Calculated properties

[HSE06 ΔSCF on r2SCAN+rVV10 geometries] OH-terminated amorphous Al₂O₃ (7.2 OH nm⁻²), surface Al atom (bonded to 5 O, and to O of the adsorbate; 1.9 Å below the adsorbate-free surface's top heavy atom) beside intact adsorbed MeSO3H, adsorbed at a surface density of 0.90 × 10¹⁴ per cm² (remark: its lab check passed, but had no case like this; one small patch, and a learned potential made the glass; the surface is metastable, as it has a lower form; its calibration, in a metal, may not carry over; at best metastable, as a reacted form is lower): Al 2p3/2 binding energy (referenced to the vacuum level of the adsorbate-free surface, calibrated to one measured line) = 80.09 eV